DFT-LDA gives NaBC (P63/mmc) (-1.5% (0001) biaxial strain) (remark: without LO-TO splitting) a top zone-centre optical mode of 1162 1/cm.
r2SCAN meta-GGA predicts that ordered Cs0.5K0.25Rb0.25AuSe (Imm2) ([100] axis strained by +2%, remaining dimensions unchanged) (remark: without LO-TO splitting) has a top zone-centre optical mode of 230 1/cm.
DFT (PBEsol) predicts that Ti3TaC2 (Pm) (remark: without LO-TO splitting) has a top zone-centre optical mode of 696 1/cm.
DFT-LDA gives Ba2AuO3 (Immm) (remark: without LO-TO splitting) a top zone-centre optical mode of 499 1/cm.
r2SCAN meta-GGA predicts that NbCsO3 (P4mm) (remark: without LO-TO splitting) has a top zone-centre optical mode of 863 1/cm.
PET-OMat-S (machine-learned potential) gives ZrSe (P4/nmm) (remark: without LO-TO splitting) a top zone-centre optical mode of 200 1/cm.
CHGNet 0.3.0 (machine-learned potential) gives Pt5W (P-62m) (P = 4.5 GPa) (remark: without LO-TO splitting) a top zone-centre optical mode of 148 1/cm.
r2SCAN meta-GGA predicts that TaAl (P63/mmc) (remark: without LO-TO splitting) has a top zone-centre optical mode of 339 1/cm.
r2SCAN meta-GGA predicts that PdSrSb (P-6m2) (uniaxially strained by +2% along [1-100]) (remark: without LO-TO splitting) has a top zone-centre optical mode of 187 1/cm.
SevenNet-l3i5 (machine-learned potential) predicts that Nb3TiCN3 (Pm-3m) (remark: without LO-TO splitting) has a top zone-centre optical mode of 504 1/cm.
DFT (PBEsol) predicts that SnCaF6 (P312) (P = 8 GPa) (remark: without LO-TO splitting) has a top zone-centre optical mode of 612 1/cm.
r2SCAN meta-GGA gives ScLuGe2O7 (C2) (remark: without LO-TO splitting) a top zone-centre optical mode of 949 1/cm.
HSE06 hybrid DFT gives Zn4Au (I4/mmm) (remark: without LO-TO splitting) a top zone-centre optical mode of 184 1/cm.
DFT (PBEsol) gives AlRhZrSr (F-43m) (remark: without LO-TO splitting) a top zone-centre optical mode of 260 1/cm.
EAM (force field) gives B19 AuTi martensite ((001)-plane biaxial strain: +1.5%, cell clamped out of plane) (remark: without LO-TO splitting) a top zone-centre optical mode of 196 1/cm.
EAM (force field) gives Ta3W2Ti (P4/mmm) (remark: without LO-TO splitting) a top zone-centre optical mode of 241 1/cm.